Simulation summary

compound	space group	system	theory	remark	result	experimental value
WReS3Te	P3m1	+3.38% shear strain between [0001] and [1-100]	r²SCAN+rVV10	-	mean density of states in a window of roughly ±0.2 eV centred on EF 0.380 states/eV per atom; total energy per atom referenced to zero strain 0.886 meV/atom; σ_shear 0.419 GPa	-
ordered Cs0.5K0.5AlPb	P4mm, #99	lattice parameters set to CsKIn2Pb2 values	HSE06 hybrid DFT	doubtful	mean density of states in a window of roughly ±0.2 eV centred on EF 0.254 states/eV per atom	-
LaCu4In2	I4/mmm, #139	-	vdW-DF2	-	mean density of states in a window of roughly ±0.2 eV centred on EF 0.426 states/eV per atom	-
SrNiAuCd	R3m, #160	-	HSE12	without LO-TO splitting	highest Γ-point phonon frequency 180 1/cm	-
ordered Cd0.25Zn0.75Se	P-4m2, #115	-	TM	-	ΔHf -0.58 eV atom⁻¹	-
HgMn3STe3	Amm2, #38	lattice parameters set to HgZn3STe3 values	AM05	-	net spin moment 1.81 μB per atom	-
ilmenite-type ZnTiO3	R-3, #148	uniaxial strain ∥ [0001]: +1.5%	r2SCAN meta-GGA	-	static k value 24.9	unstrained ZnTiO3 (ilmenite, R-3): static permittivity 19 (ceramic, microwave, 10 GHz)
Ca2MgO3	P-3m1	-	SG4	-	conduction-band effective mass 0.66 mₑ	-
ordered HfIn0.5Ga0.5	P4/mmm, #123	-	WC	-	bulk modulus K 118 GPa	-
Heusler MgNi2In	-	-	r2SCAN meta-GGA	-	bulk resistivity at room temperature 6.5 μΩ-cm	-
YZr2Al6	P6/mmm	-	DFT-LDA	-	mean density of states in a window of roughly ±0.2 eV centred on EF 0.340 states/eV per atom	-
ScKSe2	R3m, #160	-	HSE06 hybrid DFT	-	calculated Eg 2.55 eV	-